Computed values

Within PBEsol, K2Sn4SeS7 (space group P1) (+1% biaxial strain in the (010) plane) is found to have an average volume per atom of 29 Å³ per atom. Within SevenNet-l3i5 (machine-learned potential), the Ti-Ta-Sn compound Ti2TaSn (space group P4_2/mmc) ((001) plane strained biaxially by +2%) is found to have an average volume per atom of 19 Å³ per atom. Within MACE-MPA-0 (machine-learned potential), the Ti-Co-Al compound Ti2Co3Al (space group P4/mmm) ((001) plane strained biaxially by -2.25%) is found to have an average volume per atom of 13 Å³ per atom. Within PBEsol, Pb2CaNAs (space group P4/mmm) is found to have an average volume per atom of 23 Å³ per atom. the Co-Cu compound Co3Cu5 (space group Pmm2) was studied in r2SCAN, where its average volume per atom equals 11 Å³ per atom. BeMg3S2Se2 (space group R3m) was studied in HSE06, where its average volume per atom equals 22 Å³ per atom. the Ta-W-Mo compound Ta2W3Mo2 (space group R-3m) ((0001) plane strained biaxially by +2%) was studied in LDA, where its average volume per atom equals 16 Å³ per atom. Within LDA, platinum gold selenide (PtAuSe2) (space group P2/m) is found to have an average volume per atom of 21 Å³ per atom.